DFT results

Crystal, Symmetry, Case, Method, Calculated band gap [eV], lab value
InSiS3, -, free-standing 2D crystal, GW (G0W0@r2SCAN), 3.78, -
(111) Cu3Sn surface, Pm-3m, 11.0 Å slab, HSE06 hybrid DFT, 0.00, "bulk Cu3Sn (phase not stated): band gap 0 eV (a metal, no gap)"
Au2AgZn, -, "(110)-cut slab, thickness ≈ 10 Å, In substituted for the outermost Ag", HSE03, 0.00, -
(11-20) RbLiTeCl6 surface, P312, 9.9 Å slab, mBEEF, 2.14, -
(101) Cs2PoCl2Br4 surface, I4/mmm, 6.3 Å slab, r2SCAN+SOC, 2.35, -
YAgSnTe3, P21/m, -, r2SCAN+SOC, 0.81, -
CdHgMgO3, Cc, -, HSE06 hybrid DFT, 1.53, -
(100) TaCo5 surface, Cmmm, 5.3 Å slab, HSE06 hybrid DFT, 0.00, -
MnFeS2, P-4m2, "free-standing 2D crystal, N = 2 layers", HSEsol, 0.00, -
(0001) Ir2Rh surface, P-3m1, 13.2 Å slab, HSEsol, 0.00, -
Ta4Mo3, R-3m, -, optB88-vdW, 0.00, -
Nb4Mo3Ru2, P-3m1, -, r2SCAN+rVV10, 0.00, -